{"compound": "L21 Co₂FeSi", "lab value": "saturation magnetisation = 1.546 T (bulk)", "method": "r2SCAN + SOC", "μ₀M_spin [T]": 1.59}
{"compound": "TlEuPS4", "space_group": "Pnma", "method": "r2SCAN+rVV10", "energy above the ground-state hull [meV atom⁻¹]": 0.0, "E_coh [eV atom⁻¹]": 4.03, "density [g/cm3]": 5.00, "ΔHf (incl. SOC) [eV atom⁻¹]": -1.058}
{"compound": "Sr2ScS3", "space_group": "P-3m1", "method": "r²SCAN", "shortest Sc–S bond length [angstrom]": 2.71, "shortest Sr–S bond length [angstrom]": 2.94}
{"compound": "FeTaSe4", "space_group": "P2/m", "method": "r2SCAN+rVV10", "Fermi-level density of states [per eV per atom]": 0.23}